Simulation summary

Task: estimate the hybrid DFT (HSE06) result for Ca2RuZnO6 (I4/m) (on the lattice of Sr2RuZnO6) (remark: doubtful).
Answer: calculated band gap 0.81 eV

Task: estimate the PBE0+SOC result for Ba4AsTe2I (No. 139) (same cell size and shape as Ba4SbTe2I).
Answer: calculated band gap 2.03 eV

Task: estimate the DD-PBE0+SOC result for the lutetium indium gallium nitride Lu2In2GaN5 (No. 166).
Answer: calculated band gap 1.96 eV

Q: What does vdW-DF3-opt1 give for Sn3S5Te (No. 156)?
A: The calculated band gap is 0.00 eV.